First-principles data

PBEsol on HSE06 geometries run on c-Si, substitutional Sn dopant paired with a Si interstitial, charge +1, spin 1/2, about Cs symmetry, nucleus: Si with 5 Si at 2.34 to 2.45 Å, 2.44 Å from the atom with the most spin (remark: this charge is never the stable one) finished: net spin on the atom (in its Voronoi cell) = 0.040 electrons
r²SCAN on HSE06 geometries run on 4H-SiC, O on the C site paired with a Si monovacancy, 4H polytype, charge 0, spin 1, on the hexagonal site of C and the quasi-cubic site of Si, about Cs symmetry, nucleus: C with 3 Si at 1.82 to 1.84 Å, with the most spin, mean of 2 alike finished: net spin on the atom (in its Voronoi cell) = 0.570 electrons
PBEsol on HSE06 geometries run on monoclinic HfO₂ (space group P2₁/c), C on the O site paired with C on the O site, charge +1, spin 1/2, on the O site with 3 Hf at a mean 2.08 Å and the O site with 3 Hf at a mean 2.08 Å, about C1 symmetry, nucleus: Hf with 6 O at 2.04 to 2.25 Å and 1 C at 2.33 Å, 3.25 Å from the atom with the most spin finished: net spin on the atom (in its Voronoi cell) = 0.054 electrons